Computed values

rhombohedral Pb3HgSe3Te (R3m), under 6 GPa pressure / GFN1-xTB (tight binding) / volume: 23 Å^3/atom